When Y6AlTe2 (space group P-62m) is calculated with r2SCAN meta-GGA, the formation energy is -0.80 eV/atom.
We ran SevenNet-0 (machine-learned potential) on Ru1 Ti3 (space group Cmcm) and found that its formation energy is -0.43 eV/atom.
We ran PET-MAD-S 1.6+D3(BJ) (machine-learned potential) on Cd1 P2 Pb1 (space group I-42d) and found that its formation energy is 0.04 eV/atom.
We ran r²SCAN+SOC on Ga1 La4 Zn3 (space group R-3m) (remark: doubtful: it includes the strain energy of another functional's geometry) and found that its formation energy is -0.41 eV/atom.
When Ag1 Se2 Y1 (space group P-3m1) is calculated with DFT (PBEsol), the formation energy is -1.20 eV/atom.
When Bi5 La6 Sb1 (space group C2/m) is calculated with DFT (PBEsol), the formation energy is -1.10 eV/atom.
When Al1 Ga2 Ni3 (space group P-3m1) is calculated with BLYP (remark: doubtful: it includes the strain energy of another functional's geometry), the formation energy is -0.30 eV/atom.
We ran HSE06 hybrid DFT on As2 Au5 Ba2 Sb1 (space group P-4m2) (remark: doubtful: it includes the strain energy of another functional's geometry) and found that its formation energy is -0.47 eV/atom.
When Cd1 Se1 Te2 Zn2 (space group I-4m2) is calculated with PET-OMat-S (machine-learned potential), the formation energy is -0.52 eV/atom.
When Lu2 O8 V3 (space group C2/m) is calculated with DFT (PBEsol), the formation energy is -2.89 eV/atom.
We ran SevenNet-0 (machine-learned potential) on Ni1 Pd1 Si2 (space group P2_1/m) and found that its formation energy is -0.53 eV/atom.
When Co4 Hf2 Si4 Zr1 (space group Immm) is calculated with r2SCAN meta-GGA, the formation energy is -0.78 eV/atom.